First-principles data

formula  symmetry  system  measured  theory  remark  result
Nb3CoAl3Ga2  P-62m  -  -  r2SCAN  -  D_calc 6.705 g/cm³; average nearest-neighbour interatomic distance 2.505 angstrom; a 6.580 angstrom; unit-cell parameter c 3.686 angstrom; mean distance between the gallium site and the 9 closest atoms 2.674 angstrom
chalcopyrite MgSnAs2  I-42d  -  -  LDA  -  E_f -0.28 eV/atom
Ta4Nb3  P6/mmm  -3.6% biaxial strain in the (0001) plane, other dimensions held  -  HSE06  -  lowest q = 0 optical phonon frequency ν_opt (minus sign if imaginary) 98.12 cm-1
Mg2SSe  P-4m2  +0.5% biaxial strain in the (100) plane  -  rSCAN  -  cell volume per atom 24.4 Å3/atom
CaSr3Se8  P2  -  -  PET-MAD-S 1.6+D3(BJ) (machine-learned potential)  without LO-TO splitting  top zone-centre optical mode 256 cm-1
AlV2C MAX phase  P63/mmc  biaxially strained by -0.5% in the (10-10) plane  -  r2SCAN  -  cell volume per atom 11.7 Å3/atom
AgLi2NaI4  I-42m  -  -  PBEsol  -  conduction-band effective mass 0.31 mₑ
V2Ag2MgBaO8  P-3  +0.75% strain applied along the [1-100] axis  -  PET-OMAD-S (machine-learned potential)  -  lowest q = 0 optical phonon frequency ν_opt (minus sign if imaginary) 22.78 cm-1
CdAgSbO4  I-4  lattice fixed to that of AgZnSbO4  -  PBEsol  -  lowest q = 0 optical phonon frequency ν_opt (minus sign if imaginary) -37.56 cm-1
ZnCu2SiS2Te2  C2  biaxially strained by +1.5% in the (001) plane  -  r²SCAN+D4+SOC  -  calculated band gap 1.03 eV
TlAlCu2Se4  I-4  -  -  vdW-DF3-opt1  doubtful: it includes the strain energy of another functional's geometry  E_f -0.39 eV/atom
CuPdCaGe2  I-4m2  -  -  SevenNet-0 (machine-learned potential)  without LO-TO splitting  top zone-centre optical mode 195 cm-1
BiPd4Zr3As3  I222  -  -  HSE06  -  directionally averaged hole effective mass (harmonic mean) 0.306 mₑ; ΔH_mix relative to Zr3Pd4As4 (I-42m) and Zr3Pd4Bi4 (I-42m) 23.88 meV per atom
D022 VAl3  I4/mmm  +0.5% biaxial strain in the (110) plane  -  HSE06  -  D(E) averaged from about 0.2 eV below to about 0.2 eV above E_F 0.142 states/eV per atom; E_strain 0.758 meV per atom; mean in-plane stress σ_∥ (positive = tensile) 1.677 GPa
inverse perovskite InSc3N  -  -  -  OFR2  -  calculated band gap 0.00 eV
double perovskite InNaCs2Br6  -  -  -  TM  -  E_f -1.65 eV/atom
SrBaTe2  P4/mmm  -2% strain applied along the [001] axis  -  PBEsol  -  cell volume per atom 38.6 Å3/atom
HgMgTe2  P3m1  -  -  PET-MAD-S 1.6 (machine-learned potential)  -  E_f -0.65 eV/atom
α-FeSi2  -  -  FeSi2 (β, Cmce): band gap = 0.85 eV (direct)  r2SCAN  -  calculated band gap 0.00 eV
Cs3F2Br  P-3m1  -4.5% biaxial strain in the (10-10) plane, other dimensions held  -  HSE12+SOC  -  calculated band gap 5.98 eV
Na2TlBiI4Br2  P1  -  -  r2SCAN  without LO-TO splitting  top zone-centre optical mode 153 cm-1
NiCuCo2Zr8  P422  -  -  r2SCAN  -  cell volume per atom 18.4 Å3/atom
MgOBr  C2/m  -  -  mBEEF  doubtful: it includes the strain energy of another functional's geometry  E_f -1.71 eV/atom
Ge5Si3  P-43m  -  -  SOGGA  -  cell volume per atom 21.4 Å3/atom
Pb3SSeTe  P3m1  -  -  PBEsol  doubtful  ⟨ε_∞⟩ 8.524; orientationally averaged refractive index in the long-wavelength limit 2.920
Zr2VSe3S3  P1  -  -  PET-OMat-S (machine-learned potential)  doubtful: it includes the strain energy of another functional's geometry  ΔH_mix relative to VZr2S6 (P-31m) and VZr2Se6 (P-31m) 2.065 meV per atom
LuO2  C2/m  -  -  PBEsol  -  lowest q = 0 optical phonon frequency ν_opt (minus sign if imaginary) 101.9 cm-1; ⟨ε_∞⟩ 4.338; orientationally averaged refractive index in the long-wavelength limit 2.083
Mg4SeTe3  R3m  -  -  HSE06  -  calculated minimum direct energy gap 2.810 eV
Bi2PbS4  R-3m  -  -  rVV10  without LO-TO splitting  top zone-centre optical mode 243 cm-1
MgCa3BaTe5  Cm  -  -  PBEsol  -  directionally averaged hole effective mass (harmonic mean) 0.342 mₑ
SnAg2MgTe4  I-42m  -  -  PBEsol  -  lowest q = 0 optical phonon frequency ν_opt (minus sign if imaginary) 28.61 cm-1; direction-averaged lattice contribution to the thermal conductivity at 300 K 1.324 W/mK; phonon thermal conductivity perpendicular to the c-axis at 300 K 1.407 W/mK; lattice thermal conductivity in the c direction at 300 K 1.159 W/mK; average κ_L at 300 K (isotopically pure) 1.334 W/mK
orthorhombic MoB  -  biaxially strained by -1.6% in the (001) plane  -  PBEsol+DMFT  -  largest paramagnetic-state d-shell local moment at long times 0.064 μB; largest instantaneous d-shell magnetic moment 1.711 μB; m*/m_band 1.083